{"formula": "ordered Cd0.5Hg0.5S0.875Se0.125", "sg": "Pm", "case": "biaxial ε∥ = +1%, (001) plane", "xc": "mBJ", "calculated Eg^dir [eV]": 1.299}